crystal & space group & case & method & remark & result \\
\hline
4H-SiC & - & vanadium at the Si position, Si_k site, net magnetic moment 0 μB when the charge is +1 and 1 μB when it is 0 & DD-r2SCAN & such values missed their lab check & FWHM at 0 K of the luminescence from electron capture by a centre of charge +1 0.43 eV; luminescence band width at 0 K for capture of a hole by the defect with charge 0 0.42 eV \\
Al3Zr & I4/mmm & Al on Zr's site, D023 structure & r2SCAN + defect scattering theory & not checked against measurements & isotropic average of the dilute-limit defect resistivity per at.% 41.1 μΩ cm per at.%; specific residual resistivity along the a axis (dilute limit) 30.7 μΩ cm per at.%; c-axis residual resistivity per atomic percent in the dilute limit 61.8 μΩ cm per at.% \\
rhombohedral LaAlO3 & R-3c & Cu migration by the interstitial mechanism, path: the lowest for long-range travel, charge +1 & PBEsol & rough, as the host's stress is far from linear; a rival form or path lies close; an unconfirmed saddle; not checked against measurements & lowest principal value of the elastic dipole difference, saddle point minus orientation-averaged ground state (positive = expansive) 0.0 eV; intermediate principal value of the saddle-point elastic dipole tensor relative to the orientation-averaged ground state (positive = expansive) 2.6 eV; maximum eigenvalue of the elastic dipole difference P$_{saddle}$ − ⟨P$_{gs}$⟩, with ⟨ ⟩ the average over orientations (positive = expansive) 10.4 eV \\
unsupported w-GaN(10$\bar{1}$0) film (P6_3mc, 6 cation layers) & - & pristine surface & one-shot HSE06 on r2SCAN+rVV10 orbitals and geometries & not checked against measurements; the k-mesh can miss a band edge & electron affinity E$_{vac}$ − E$_C$ (bulk E$_C$, avg. of both faces) 3.44 eV \\
monoclinic ZrO$_2$ & - & As$_{Zr}$, q = +1 & r2SCAN & such values missed their lab check, which had only other elements & Zr 3d XPS binding energy shift from the pristine host (initial-state approximation, one atom 3.2 Å away from the defect center) 0.16 eV; Zr 3d XPS binding energy shift from the pristine host (initial-state approximation, one atom 3.3 Å away from the defect center) 0.31 eV; Zr 3d XPS binding energy shift from the pristine host (initial-state approximation, one atom 3.4 Å away from the defect center) 0.21 eV; Zr 3d XPS binding energy shift from the pristine host (initial-state approximation, one atom 3.5 Å away from the defect center) 0.18 eV; initial-state Zr 3d BE shift vs. pristine bulk (one atom at 3.6 Å from the defect center, lower-valued of 2 distinct environments there) -0.04 eV; initial-state Zr 3d core-level shift (CLS, binding-energy scale) from pristine bulk for one atom in the shell 3.6 Å from the defect center, higher in value of the shell's 2 site classes 0.03 eV \\
one Li atom on suspended single-layer 1H-MoSe$_2$ with one O substituting for Se on the upper side & - & - & r2SCAN+rVV10 & not checked against measurements & energy barrier for penetration through the sheet from above, measured from the landing site 3.75 eV; energy barrier for penetration through the sheet from below, measured from the landing site 3.21 eV \\
cleavage of the Si–N bond in the silicon nitride model cluster Si(OH)$_3$-N(SiH$_3$)$_2$ by aqueous OH⁻ in the presence of N(CH$_3$)$_4$⁺ & - & associative route in 1 M pre-associated etchant with 3 extra explicit solvent waters & B3LYP-D4/C-PCM & this method missed its lab check; ωB97M-V's Si-N barriers are far below those from measured etch rates & ΔG at 25 °C from the lower to the upper of the two points defining the ωB97M-V barrier 90.3 kJ/mol \\
Si-terminated C54 TiSi2(010) with one adsorbed O atom per cell & - & cut with its top layer 0.72 Å above the next (Ti) layer, 163 Å² surface cell, with a the shortest axis and c the longest & r2SCAN & not checked against measurements; the bare face reconstructs in this cell & fraction of reflected electrons with conserved in-plane wavevector 0.58; R$_{inter}$ (fraction of electrons reflected into another band) 0.41 \\
YAl$_3$N$_4$ & Cm & P$_{Al}$, ordered alloy, Wyckoff position 2a, coordinated by 4 N at an average distance of 1.96 Å & HSE06 & this charge state isn't settled & closest phosphorus–nitrogen distance, charge state +2 1.68 angstrom; distance of the P atom from the lattice site, charge +2 0.16 angstrom; closest phosphorus–nitrogen distance, charge state 0 1.72 angstrom; distance of the P atom from the lattice site, charge 0 0.34 angstrom; closest phosphorus–nitrogen distance, charge state -2 1.86 angstrom; distance of the P atom from the lattice site, charge -2 0.51 angstrom \\
wet-chemical oxidation of the Ge-Ge bond in a GeH$_2$(OH)-GeH$_3$ cluster representing germanium by aqueous PAA (peracetic acid) & - & microsolvated by 3 additional H2O, c(etchant) = 1 mol/L, oxidation in multiple steps & ωB97M-V/SMD//B3LYP-D4 & this method missed its lab check; the change with temperature is unreliable; B3LYP-D4 and ωB97M-V disagree, so the saddle may be misplaced; probably too high, as this functional overestimates saddles with a long O-O bond; ωB97M-V's barriers for Ge and SiGe are far above those from measured etch rates & effective activation Gibbs energy at 80 °C (maximum rise above the lowest preceding minimum, reactants included) 119.0 kJ/mol; log10 of the per-bond transition state theory rate in s⁻¹ at 80 °C in 1 M etchant -4.7 \\
decomposition of adsorbed CF$_3$C(O)O to adsorbed CF$_3$ and adsorbed CO$_2$ on the Ir(211) surface & - & - & RPBE//rev-vdW-DF2 & - & activation barrier relative to the adsorbed reactant 2.35 eV \\
cross-layer Mo_SV_S complex in suspended monolayer 2H-MoS$_2$ & - & - & HSE06 & the spin is unsure; may be a broken-symmetry spin state; such sites, shapes and spins missed their lab check & net magnetic moment from spin at q = -1 1 Bohr magnetons \\
amorphous oxide of In and Zn in the atomic ratio 2:1 & - & O atom (bonded to 3 In and 1 Zn at 2.09 to 2.14 Å), pristine, quenched model 2 & r2SCAN with semicore states & such values missed their lab check; a learned potential made the glass & oxygen-17 quadrupolar coupling C_Q -2.54 MHz \\
α-quartz SiO$_2$ & P3$_2$21 & Ga$_{Si}$–N$_{O}$ center, charge -1, spin 1/2, about C1 symmetry, nucleus: O with 2 Si at 1.60 to 1.63 Å, 2.81 Å from the atom with the most spin & r2SCAN on HSE06 geometries & in a test radical the isotropic part was over 25% off the all-electron value & a$_{iso}$(¹⁷O) 1.26 MHz; ¹⁷O dipolar hyperfine coupling T (A∥ = a$_{iso}$ + 2T) -1.42 MHz \\
ZrCo$_6$Ge$_6$ & P6/mmm & structure optimized with r2SCAN & HSE06 & - & ballistic conductance per unit area across the (0001) plane 0.729 ×10¹⁵ S/m²; ballistic conductance per unit area across the (10$\bar{1}$0) plane 0.312 ×10¹⁵ S/m²; ballistic conductance per unit area across the (11$\bar{2}$0) plane 0.318 ×10¹⁵ S/m²; ballistic conductance per unit area across the (10$\bar{1}$1) plane 0.459 ×10¹⁵ S/m² \\
Cu on the Ni site at the (011) twin boundary in MnP-type NiSi & - & substituted for the most compressed Ni atom, one solute atom per 0.66 nm² of grain boundary & r2SCAN & not checked against measurements & impurity segregation energy with respect to a substitutional lattice site in bulk NiSi (negative if bound) 0.00 eV \\